{"compound": "Mo(110) with 0.9 I per nm² on its terrace", "system": "etch step *MoI2 + *I → MoI3(g) (the Mo is an adatom, and takes I from the terrace), 1.12 nm² cell", "method": "r²SCAN+rVV10", "Mo-I distance at the transition state (a bond that the reaction forms) [Å]": 3.82, "Mo-I distance at the transition state (a bond that the reaction breaks, shorter of two) [Å]": 2.83, "Mo-I distance at the transition state (a bond that the reaction breaks, longer of two) [Å]": 3.82, "lower bound on the transition state's imaginary frequency [cm-1]": 38}